Compound & Symmetry & System & Functional & Remark & Result \\
\hline
orthorhombic InGaNAs & Pmm2, no. 25 & point defect V$_{N}^{0}$, supercell of 32 atoms & r2SCAN & - & average displacement of first-nearest-neighbor atoms away from the defect site -0.199 angstrom; largest atomic shift in the host crystal 0.804 angstrom \\
rhombohedral CaLaAsSe(11$\bar{2}$0) & R3m, no. 160 & slab thickness = 12.8 Å & PBEsol & - & ionization potential (IP) 3.78 eV \\
orthorhombic In$_{2}$Te(1 0 0) & Cmcm, no. 63 & slab thickness = 6.5 Å & HSE12s & - & electron work function 4.28 eV \\
orthorhombic Pd$_{5}$Au$_{2}$Cu & Pbam, no. 55 & point defect V$_{Pd}^{0}$ (site 3 of 3), supercell of 32 atoms & HISS & - & mean density of states in a window of roughly ±0.4 eV centred on E$_{F}$ 0.474 states/eV per atom \\
orthorhombic BaAuGa$_{2}$(0 0 1) & Cmcm, no. 63 & slab thickness = 14.4 Å & TASK & - & mean density of states in a window of roughly ±0.2 eV centred on E$_{F}$ 0.440 states/eV per atom \\
trigonal RhCo$_{2}$Ni(11$\bar{2}$0) & P3m1, no. 156 & slab thickness = 7.7 Å & r2SCAN & doubtful: it includes the strain energy of another functional's geometry & specific surface energy 2.33 J m⁻² \\
tetragonal Y$_{4}$Ni$_{3}$Bi$_{8}$ & P$\bar{4}$m2, no. 115 & point defect Ni$_{i}^{0}$, supercell of 30 atoms & LDA & - & mean density of states in a window of roughly ±0.4 eV centred on E$_{F}$ 0.586 states/eV per atom \\
trigonal Y$_{2}$Zn$_{6}$Ge$_{3}$ & P31m, no. 157 & point defect Ge$_{i}^{0}$, supercell of 33 atoms & r²SCAN+SOC & - & mean density of states in a window of roughly ±0.4 eV centred on E$_{F}$ 0.211 states/eV per atom \\
Sr2CuOsO6 & I4/m & (100) surface, 10.7 Å film & SevenNet-0 (machine-learned potential) & - & specific surface energy 0.61 J m⁻² \\
tetragonal FrLiPo(1 0 0) & P4/nmm, no. 129 & slab thickness = 15.4 Å & r2SCAN & - & electron affinity 2.07 eV \\
cubic iron germanide & Pm$\bar{3}$m, no. 221 & - & SCAN & doubtful & mean density of states in a window of roughly ±0.4 eV centred on E$_{F}$ 0.349 states/eV per atom \\
monoclinic MgSnP$_{2}$O$_{8}$ & C2/m, no. 12 & point defect Bi$_{Sn}$, site fraction 1/4 & r²SCAN+rVV10 & - & net magnetic moment of the simulation cell (spin only) 1 μ_B; largest on-site spin moment 0.150 μ_B \\
trigonal TiPd$_{7}$Cu$_{4}$(10$\bar{1}$0) & P$\bar{3}$m1, no. 164 & slab thickness = 11.1 Å & r2SCAN & doubtful: the cell's symmetry or starting geometry may have kept it from a lower structure & film thickness measured between the outermost atomic centers 9.890 angstrom \\
tetragonal BaPtZn$_{3}$ & I4mm, no. 107 & point defect Ag$_{Zn}$ (5-fold site), site fraction 1/15 & PBEsol & - & mean density of states in a window of roughly ±0.4 eV centred on E$_{F}$ 0.472 states/eV per atom \\
tetragonal Ti$_{3}$Ir$_{2}$Pd & P4/mmm, no. 123 & point defect V$_{Ir}^{0}$, supercell of 24 atoms & r2SCAN & - & mean density of states in a window of roughly ±0.4 eV centred on E$_{F}$ 0.933 states/eV per atom \\
M-yttrium niobate & - & point defect Zn$_{Nb}$, site fraction 1/4 & PBEsol & - & net magnetic moment of the simulation cell (spin only) 3 μ_B; largest on-site spin moment 0.628 μ_B \\